Computed values

When Si on B's site next to a vacancy of N in BN [F-43m] (charge -1, spin 1/2, about C1 symmetry, nucleus: B with 3 N at 1.54 to 1.61 Å and 1 Si at 2.02 Å, 2.7 Å from the atom with the most spin) is calculated with hybrid DFT (HSE06), the nuclear quadrupole coupling constant of ¹¹B is -2.00 MHz, the asymmetry parameter η is 0.39, the ∫(ρ↑ − ρ↓) dV over the atom's Voronoi cell is 0.094 electrons, the spin-up minus spin-down s occupation in the atom's PAW sphere is 0.012 electrons and the p-orbital spin population in the atom's PAW sphere is 0.047 electrons.

When B on C's site next to N on C's site in C [Fd-3m] (charge -1, spin 1/2, about Cs symmetry, nucleus: B with 1 N at 1.52 Å and 3 C at 1.57 to 1.59 Å, part of the defect, 2.73 Å from the atom with the most spin) is calculated with r2SCAN on HSE06 geometries, the nuclear quadrupole coupling constant of ¹¹B is 1.10 MHz and the ∫(ρ↑ − ρ↓) dV over the atom's Voronoi cell is -0.001 electrons.